Calculated properties

Co-Zr-Fe-B amorphous alloy (15 at.% Zr, 14 at.% Fe and 6 at.% B, balance Co); r²SCAN (remark: a learned potential made the glass); harmonic c_V at 500 K 0.399 kJ/(kg K); harmonic c_V at 600 K 0.403 kJ/(kg K)
Fe-P-B amorphous alloy (18 at.% P and 15 at.% B, balance Fe); r²SCAN (remark: a learned potential made the glass); harmonic c_V at 500 K 0.527 kJ/(kg K); harmonic c_V at 600 K 0.537 kJ/(kg K)
amorphous Si75K25 oxide; r²SCAN+rVV10 (remark: a learned potential made the glass; the cells have voids); harmonic c_V at 100 K 0.310 kJ/(kg K); harmonic c_V at 150 K 0.448 kJ/(kg K); harmonic c_V at 200 K 0.560 kJ/(kg K); harmonic c_V at 250 K 0.653 kJ/(kg K); harmonic c_V at 300 K 0.731 kJ/(kg K); harmonic c_V at 400 K 0.849 kJ/(kg K)
a-Hf-Lu-La-Si-O (cation ratio Hf:Lu:La:Si = 50:30:12:8); r²SCAN+rVV10 (remark: a learned potential made the glass); harmonic c_V at 500 K 0.329 kJ/(kg K); harmonic c_V at 600 K 0.340 kJ/(kg K)
amorphous Ga2O3; r²SCAN+rVV10 (remark: a learned potential made the glass); harmonic c_V at 100 K 0.200 kJ/(kg K); harmonic c_V at 150 K 0.302 kJ/(kg K); harmonic c_V at 200 K 0.383 kJ/(kg K); harmonic c_V at 250 K 0.445 kJ/(kg K); harmonic c_V at 300 K 0.492 kJ/(kg K); harmonic c_V at 400 K 0.552 kJ/(kg K)
a-Sb-Te-Ge (38 at.% Te and 15 at.% Ge, balance Sb); r²SCAN+rVV10 (remark: a learned potential made the glass); harmonic c_V at 100 K 0.175 kJ/(kg K); harmonic c_V at 150 K 0.194 kJ/(kg K); harmonic c_V at 200 K 0.202 kJ/(kg K); harmonic c_V at 250 K 0.206 kJ/(kg K); harmonic c_V at 300 K 0.209 kJ/(kg K); harmonic c_V at 400 K 0.211 kJ/(kg K)
a-Ti-Ta-Ge-Nb-O (cation ratio Ti:Ta:Ge:Nb = 48:25:20:7); r²SCAN+rVV10 (remark: a learned potential made the glass); harmonic c_V at 100 K 0.182 kJ/(kg K); harmonic c_V at 150 K 0.279 kJ/(kg K); harmonic c_V at 200 K 0.356 kJ/(kg K); harmonic c_V at 250 K 0.415 kJ/(kg K); harmonic c_V at 300 K 0.460 kJ/(kg K); harmonic c_V at 400 K 0.520 kJ/(kg K)
a-Sn-Zn-Si-O (cation ratio Sn:Zn:Si = 66:29:5); r²SCAN+rVV10 (remark: a learned potential made the glass); harmonic c_V at 100 K 0.173 kJ/(kg K); harmonic c_V at 150 K 0.256 kJ/(kg K); harmonic c_V at 200 K 0.320 kJ/(kg K); harmonic c_V at 250 K 0.369 kJ/(kg K); harmonic c_V at 300 K 0.405 kJ/(kg K); harmonic c_V at 400 K 0.451 kJ/(kg K)
a-La-Ti-O (cation ratio La:Ti = 61:39); r²SCAN+rVV10 (remark: a learned potential made the glass); harmonic c_V at 500 K 0.469 kJ/(kg K); harmonic c_V at 600 K 0.481 kJ/(kg K)
a-Al-Si-Zr-O (cation ratio Al:Si:Zr = 50:38:12); r²SCAN+rVV10 (remark: a learned potential made the glass); harmonic c_V at 100 K 0.225 kJ/(kg K); harmonic c_V at 150 K 0.374 kJ/(kg K); harmonic c_V at 200 K 0.501 kJ/(kg K); harmonic c_V at 250 K 0.606 kJ/(kg K); harmonic c_V at 300 K 0.690 kJ/(kg K); harmonic c_V at 400 K 0.811 kJ/(kg K)
a-As-Te-Ge-Se (26 at.% Te, 24 at.% Ge and 20 at.% Se, balance As); r²SCAN+rVV10 (remark: a learned potential made the glass); harmonic c_V at 100 K 0.200 kJ/(kg K); harmonic c_V at 150 K 0.236 kJ/(kg K); harmonic c_V at 200 K 0.254 kJ/(kg K); harmonic c_V at 250 K 0.263 kJ/(kg K); harmonic c_V at 300 K 0.268 kJ/(kg K); harmonic c_V at 400 K 0.273 kJ/(kg K)
a-Ti-Nb-Pb-O (cation ratio Ti:Nb:Pb = 80:14:6); r²SCAN+rVV10 (remark: a learned potential made the glass); harmonic c_V at 100 K 0.214 kJ/(kg K); harmonic c_V at 150 K 0.341 kJ/(kg K); harmonic c_V at 200 K 0.443 kJ/(kg K); harmonic c_V at 250 K 0.519 kJ/(kg K); harmonic c_V at 300 K 0.575 kJ/(kg K); harmonic c_V at 400 K 0.648 kJ/(kg K)
amorphous Sn41Al26In18Zn15 oxide; r²SCAN+rVV10 (remark: a learned potential made the glass); harmonic c_V at 500 K 0.516 kJ/(kg K); harmonic c_V at 600 K 0.535 kJ/(kg K)
amorphous Zn52Ge28W20 oxide; r²SCAN+rVV10 (remark: a learned potential made the glass); harmonic c_V at 100 K 0.200 kJ/(kg K); harmonic c_V at 150 K 0.281 kJ/(kg K); harmonic c_V at 200 K 0.342 kJ/(kg K); harmonic c_V at 250 K 0.388 kJ/(kg K); harmonic c_V at 300 K 0.423 kJ/(kg K); harmonic c_V at 400 K 0.471 kJ/(kg K)
Fe-P-V-C amorphous alloy (15 at.% P, 11.2 at.% V and 10 at.% C, balance Fe); r²SCAN (remark: a learned potential made the glass); harmonic c_V at 100 K 0.248 kJ/(kg K); harmonic c_V at 150 K 0.347 kJ/(kg K); harmonic c_V at 200 K 0.405 kJ/(kg K); harmonic c_V at 250 K 0.440 kJ/(kg K); harmonic c_V at 300 K 0.463 kJ/(kg K); harmonic c_V at 400 K 0.488 kJ/(kg K)
a-C:H (6 at.% H, 3.468 g/cc); r²SCAN+rVV10 (remark: a learned potential made the glass; the glass is under strong stress); harmonic c_V at 100 K 0.0318 kJ/(kg K); harmonic c_V at 150 K 0.110 kJ/(kg K); harmonic c_V at 200 K 0.234 kJ/(kg K); harmonic c_V at 250 K 0.388 kJ/(kg K); harmonic c_V at 300 K 0.555 kJ/(kg K); harmonic c_V at 400 K 0.881 kJ/(kg K)
a-Ta-Ti-Nb-Te-O (cation ratio Ta:Ti:Nb:Te = 52:21:7:20); r²SCAN+rVV10 (remark: a learned potential made the glass); harmonic c_V at 100 K 0.152 kJ/(kg K); harmonic c_V at 150 K 0.224 kJ/(kg K); harmonic c_V at 200 K 0.279 kJ/(kg K); harmonic c_V at 250 K 0.322 kJ/(kg K); harmonic c_V at 300 K 0.353 kJ/(kg K); harmonic c_V at 400 K 0.395 kJ/(kg K)
a-Zn-Ge-W-Ga-O (cation ratio Zn:Ge:W:Ga = 38:30:20:12); r²SCAN+rVV10 (remark: a learned potential made the glass); harmonic c_V at 500 K 0.503 kJ/(kg K); harmonic c_V at 600 K 0.522 kJ/(kg K)
a-Te21.6O69.2W7.7Zr1.5; r²SCAN+rVV10 (remark: a learned potential made the glass); harmonic c_V at 500 K 0.411 kJ/(kg K); harmonic c_V at 600 K 0.424 kJ/(kg K)
a-Al-Si-Y-O (cation ratio Al:Si:Y = 50:30:20); r²SCAN+rVV10 (remark: a learned potential made the glass); harmonic c_V at 100 K 0.229 kJ/(kg K); harmonic c_V at 150 K 0.367 kJ/(kg K); harmonic c_V at 200 K 0.482 kJ/(kg K); harmonic c_V at 250 K 0.576 kJ/(kg K); harmonic c_V at 300 K 0.652 kJ/(kg K); harmonic c_V at 400 K 0.759 kJ/(kg K)
a-Si-B-Mg-Al-O (cation ratio Si:B:Mg:Al = 50:22:18:10); r²SCAN+rVV10 (remark: a learned potential made the glass); harmonic c_V at 500 K 1.04 kJ/(kg K); harmonic c_V at 600 K 1.11 kJ/(kg K)
a-Zr13.5La13.2Hf9.9O57.1N6.3; r²SCAN+rVV10 (remark: a learned potential made the glass); harmonic c_V at 500 K 0.389 kJ/(kg K); harmonic c_V at 600 K 0.400 kJ/(kg K)
a-Si-B-O (cation ratio Si:B = 71:29); r²SCAN+rVV10 (remark: a learned potential made the glass; the cells have voids); harmonic c_V at 500 K 1.02 kJ/(kg K); harmonic c_V at 600 K 1.10 kJ/(kg K)
a-Te-Ge (22 at.% Ge, balance Te); r²SCAN+rVV10 (remark: a learned potential made the glass); harmonic c_V at 500 K 0.214 kJ/(kg K); harmonic c_V at 600 K 0.214 kJ/(kg K)
a-Al-Zr-Ti-O (cation ratio Al:Zr:Ti = 75:20:5); r²SCAN+rVV10 (remark: a learned potential made the glass); harmonic c_V at 500 K 0.829 kJ/(kg K); harmonic c_V at 600 K 0.869 kJ/(kg K)
a-Zr-Bi-O (cation ratio Zr:Bi = 60:40); r²SCAN+rVV10 (remark: a learned potential made the glass); harmonic c_V at 500 K 0.381 kJ/(kg K); harmonic c_V at 600 K 0.391 kJ/(kg K)
amorphous C57Si28O10H5 at 2.458 g/cm³; r²SCAN+rVV10 (remark: a learned potential made the glass); harmonic c_V at 100 K 0.201 kJ/(kg K); harmonic c_V at 150 K 0.365 kJ/(kg K); harmonic c_V at 200 K 0.518 kJ/(kg K); harmonic c_V at 250 K 0.653 kJ/(kg K); harmonic c_V at 300 K 0.770 kJ/(kg K); harmonic c_V at 400 K 0.956 kJ/(kg K)
a-Se-As-Sb (42 at.% As and 6 at.% Sb, balance Se); r²SCAN+rVV10 (remark: a learned potential made the glass); harmonic c_V at 500 K 0.307 kJ/(kg K); harmonic c_V at 600 K 0.308 kJ/(kg K)
a-Si36.9Sr3.6O23.8N35.7; r²SCAN+rVV10 (remark: a learned potential made the glass); harmonic c_V at 100 K 0.196 kJ/(kg K); harmonic c_V at 150 K 0.332 kJ/(kg K); harmonic c_V at 200 K 0.454 kJ/(kg K); harmonic c_V at 250 K 0.560 kJ/(kg K); harmonic c_V at 300 K 0.649 kJ/(kg K); harmonic c_V at 400 K 0.784 kJ/(kg K)
a-HZO (Zr:Hf = 63:37); r²SCAN+rVV10 (remark: a learned potential made the glass); harmonic c_V at 500 K 0.430 kJ/(kg K); harmonic c_V at 600 K 0.445 kJ/(kg K)
a-Se-In (12 at.% In, balance Se); r²SCAN+rVV10 (remark: a learned potential made the glass); harmonic c_V at 500 K 0.295 kJ/(kg K); harmonic c_V at 600 K 0.296 kJ/(kg K)
a-SiN0.235 (2.289 g/cc); r²SCAN+rVV10 (remark: a learned potential made the glass); harmonic c_V at 500 K 0.870 kJ/(kg K); harmonic c_V at 600 K 0.900 kJ/(kg K)